Computed values

a-In-Ga-O (cation ratio In:Ga = 1:2), O atom (bonded to 2 In and 1 Ga; 3.84 Å from the defect) at an O vacancy (charge 0; the missing O was bonded to 2 Ga; nearest metals Ga at 1.6 Å, Ga at 1.7 Å, Ga at 2.6 Å, In at 3.3 Å and In at 3.5 Å)
functional: r²SCAN
remark: not checked against measurements; a learned potential made the glass; with the core hole its sign may differ
O 1s binding energy shift in the initial-state approximation, relative to the O mean in the pristine film: -0.18 eV
initial-state contribution to the O 1s binding energy shift, referenced to the same atom with no defect present: -0.02 eV

a-In-Zn-O (cation ratio In:Zn = 1:2), O atom (bonded to 1 In and 3 Zn; 2.74 Å from the defect) at an O vacancy holding one H (charge -1; as H on metal; the missing O was bonded to 4 Zn; nearest metals Zn at 1.8 Å, Zn at 1.8 Å, Zn at 2.0 Å, Zn at 2.1 Å and Zn at 2.9 Å)
functional: r²SCAN
remark: not checked against measurements; a learned potential made the glass; it may ionize in a larger cell; metals trap two of the electrons, and in HSE06 such forms are almost never as stable as charge +1; without the cell's charged background, about 0.2 eV higher per unit of positive charge; with the core hole its sign may differ
O 1s binding energy shift in the initial-state approximation, relative to the O mean in the pristine film: -0.14 eV
initial-state contribution to the O 1s binding energy shift, referenced to the same atom with no defect present: 0.18 eV

a-Ga-Zn-O (cation ratio Ga:Zn = 5:1), O atom (bonded to 3 Ga; 3.54 Å from the defect) at an O vacancy with one H 2.1 Å away (charge -1; as H on metal; the missing O was bonded to 3 Ga; the metals nearest to the vacant site are Ga at 1.5 Å, Ga at 1.6 Å, Ga at 2.1 Å, Ga at 3.2 Å and Zn at 3.3 Å)
functional: r²SCAN
remark: not checked against measurements; a learned potential made the glass; metals trap two of the electrons; without the cell's charged background, about 0.2 eV higher per unit of positive charge; with the core hole its sign may differ
O 1s binding energy shift in the initial-state approximation, relative to the O mean in the pristine film: 0.40 eV
initial-state contribution to the O 1s binding energy shift, referenced to the same atom with no defect present: -0.32 eV

In-Ga-Zn oxide (amorphous, 2:3:1 metal atomic ratio), O atom (bonded to 2 Ga and 1 Zn; 3.50 Å from the defect) at interstitial H (charge -1; as a hydroxyl; nearest metals Ga at 2.5 Å, In at 2.7 Å, Ga at 2.9 Å, In at 2.9 Å and Ga at 3.1 Å)
functional: r²SCAN
remark: not checked against measurements; a learned potential made the glass; metals trap two of the electrons, and in HSE06 such forms are almost never as stable as charge +1; without the cell's charged background, about 0.2 eV higher per unit of positive charge; with the core hole its sign may differ
O 1s binding energy shift in the initial-state approximation, relative to the O mean in the pristine film: -0.04 eV
initial-state contribution to the O 1s binding energy shift, referenced to the same atom with no defect present: -0.04 eV

amorphous In2O3, O atom (bonded to 3 In; to 4 In without the defect; 3.35 Å from the defect) at an O vacancy holding one H (charge +1; as H on metal; the missing O was bonded to 4 In; nearest metals In at 2.3 Å, In at 2.4 Å, In at 2.5 Å, In at 2.6 Å and In at 3.5 Å)
functional: r²SCAN
remark: not checked against measurements; a learned potential made the glass; without the cell's charged background, about 0.2 eV higher per unit of positive charge; with the core hole its sign may differ
O 1s binding energy shift in the initial-state approximation, relative to the O mean in the pristine film: 0.17 eV
initial-state contribution to the O 1s binding energy shift, referenced to the same atom with no defect present: 0.21 eV

a-In-Zn-O (cation ratio In:Zn = 2:1), O atom (bonded to 4 In; 3.25 Å from the defect) at interstitial H (charge -1; as H on metal; nearest metals In at 1.8 Å, In at 2.0 Å, Zn at 2.9 Å, Zn at 3.1 Å and In at 3.4 Å)
functional: r²SCAN
remark: not checked against measurements; a learned potential made the glass; usually not the lowest form at this charge; without the cell's charged background, about 0.2 eV higher per unit of positive charge; with the core hole its sign may differ
O 1s binding energy shift in the initial-state approximation, relative to the O mean in the pristine film: 0.05 eV
initial-state contribution to the O 1s binding energy shift, referenced to the same atom with no defect present: -0.21 eV

In-Ga-Zn oxide (amorphous, 1:4:1 metal atomic ratio), O atom (bonded to 3 Ga; to 3 Ga and 1 Zn without the defect; 3.55 Å from the defect) at an O vacancy holding one H (charge +1; as H on metal; the missing O was bonded to 1 In, 1 Ga and 2 Zn; nearest metals Zn at 1.9 Å, Zn at 1.9 Å, In at 2.2 Å, Ga at 2.5 Å and Ga at 3.6 Å)
functional: r²SCAN
remark: not checked against measurements; a learned potential made the glass; without the cell's charged background, about 0.2 eV higher per unit of positive charge; with the core hole its sign may differ
O 1s binding energy shift in the initial-state approximation, relative to the O mean in the pristine film: -0.20 eV
initial-state contribution to the O 1s binding energy shift, referenced to the same atom with no defect present: -0.54 eV

amorphous In-Ga oxide (In:Ga = 3:1), O atom (bonded to 4 In; 3.98 Å from the defect) (the higher in shift of 2 such) at interstitial H (charge +1; as a hydroxyl; nearest metals In at 2.6 Å, In at 2.6 Å, In at 2.6 Å, In at 2.8 Å and In at 3.2 Å)
functional: r²SCAN
remark: not checked against measurements; a learned potential made the glass; includes a lasting rearrangement of the glass; without the cell's charged background, about 0.2 eV higher per unit of positive charge; with the core hole its sign may differ
O 1s binding energy shift in the initial-state approximation, relative to the O mean in the pristine film: 0.37 eV
initial-state contribution to the O 1s binding energy shift, referenced to the same atom with no defect present: 0.01 eV

a-Ga-Zn-O (cation ratio Ga:Zn = 1:1), O atom (bonded to 1 Ga and 2 Zn; 2.90 Å from the defect) at an O vacancy holding one H (charge -1; as H on metal; the missing O was bonded to 2 Ga and 1 Zn; nearest metals Ga at 1.2 Å, Ga at 1.7 Å, Zn at 2.7 Å, Ga at 3.5 Å and Zn at 3.6 Å)
functional: r²SCAN
remark: not checked against measurements; a learned potential made the glass; metals trap two of the electrons; without the cell's charged background, about 0.2 eV higher per unit of positive charge; with the core hole its sign may differ
O 1s binding energy shift in the initial-state approximation, relative to the O mean in the pristine film: -0.45 eV
initial-state contribution to the O 1s binding energy shift, referenced to the same atom with no defect present: 0.05 eV

a-In-Zn-O (cation ratio In:Zn = 1:5), O atom (bonded to 4 Zn; to 1 In and 3 Zn without the defect; 3.93 Å from the defect) at an O vacancy with one H 3.5 Å away (charge -1; as H on metal; the missing O was bonded to 1 In and 3 Zn; the metals nearest to the vacant site are In at 1.6 Å, Zn at 1.9 Å, Zn at 2.6 Å, Zn at 2.6 Å and Zn at 3.0 Å)
functional: r²SCAN
remark: not checked against measurements; a learned potential made the glass; metals trap two of the electrons, and in HSE06 such forms are almost never as stable as charge +1; includes a lasting rearrangement of the glass; without the cell's charged background, about 0.2 eV higher per unit of positive charge; with the core hole its sign may differ
O 1s binding energy shift in the initial-state approximation, relative to the O mean in the pristine film: 0.03 eV
initial-state contribution to the O 1s binding energy shift, referenced to the same atom with no defect present: -0.22 eV

a-Ga-Zn-O (cation ratio Ga:Zn = 1:2), O atom (of a hydroxyl; neighbours Zn at 2.06 Å (which has 4 O), Zn at 2.08 Å (4 O), Zn at 2.08 Å (4 O); H at 0.968 Å; 0.97 Å from the defect) at interstitial H (charge -1; as a hydroxyl; nearest metals Zn at 2.4 Å, Zn at 2.6 Å, Zn at 2.6 Å, Zn at 2.6 Å and Zn at 2.7 Å)
functional: r²SCAN
remark: not checked against measurements; a learned potential made the glass; metals trap two of the electrons, and in HSE06 such forms are almost never as stable as charge +1; includes a lasting rearrangement of the glass; without the cell's charged background, about 0.2 eV higher per unit of positive charge; with the core hole its sign may differ
O 1s binding energy shift in the initial-state approximation, relative to the O mean in the pristine film: 0.52 eV
initial-state contribution to the O 1s binding energy shift, referenced to the same atom with no defect present: 0.26 eV

amorphous In-Ga-Zn oxide (In:Ga:Zn = 3:2:1), O atom (bonded to 3 In and 1 Ga; 2.71 Å from the defect) at an O vacancy holding one H (charge +1; as H on metal; the missing O was bonded to 2 In and 1 Ga; nearest metals In at 1.9 Å, In at 2.1 Å, Ga at 2.7 Å, Ga at 3.1 Å and Ga at 3.4 Å)
functional: r²SCAN
remark: not checked against measurements; a learned potential made the glass; without the cell's charged background, about 0.2 eV higher per unit of positive charge; with the core hole its sign may differ
O 1s binding energy shift in the initial-state approximation, relative to the O mean in the pristine film: -0.19 eV
initial-state contribution to the O 1s binding energy shift, referenced to the same atom with no defect present: 0.04 eV